First-principles data

zirconium tin sulfide ZrSnS₃ (Pnma) by RPBE (remark: it relaxed far from the starting structure) -> enthalpy of formation -1.10 eV atom⁻¹
gadolinium carbide GdC₂ (I4/mmm) by vdW-DF3-opt2 -> enthalpy of formation -0.28 eV atom⁻¹ [lab value: formation enthalpy -25 kcal/mol, or -0.361 eV/atom (298 K)]